Simulation summary

formula, method, remark, r(Si–I) within the adsorbate [Å], r(Si–C) within the adsorbate [Å], length of the longest C-C bond within the adsorbed species [Å]
cyclic CH(SiI2)CHCHCHCH adsorbed on Si-terminated NbSi2(10-12), rev-vdW-DF2, "a bond is so stretched that an adsorbate may be little more than its pieces; some starts fell apart, so it may be short-lived", 2.66, 1.90, 1.55